According to PBEsol ΔSCF on HSE06 geometries, an As atom (bonded to 1 Ga at 2.45 Å, 1 Al at 2.66 Å and 1 In at 2.67 Å; 1.6 Å from the defect's centre; 0.7 Å into the In0.5Ga0.5As from the interface) at an As dangling bond (backed by one Al, one Ga and one In) with added F (charge -1; spin moment 1 μB; 0.3 Å into the In0.5Ga0.5As from the interface) in a stack of Al2O3 on As-terminated In0.5Ga0.5As(001) (remark: atoms' shifts narrowly missed their lab check; one small model of the interface; the alloy is an ordered stand-in; the passivant doesn't stay bonded at the defect; the defect has rebonded away from its first site) has an initial-state part of the As 3d shift (relative to the same atom without the defect) of -0.97 eV and a final-state (screening) part of the As 3d shift (relative to the same atom without the defect) of -0.34 eV.
According to r2SCAN ΔSCF, Ga-site Li next to N-site As in GaN (charge 0, atom: As with 3 Ga at 2.34 to 2.35 Å, 1 Li at 2.39 Å and 3 N at 2.82 to 2.89 Å, part of the defect) (remark: such values missed their lab check; HSE06 may give another structure) has an initial-state part of the As 3d shift (relative to As on Ga's site at charge +2) of -3.72 eV.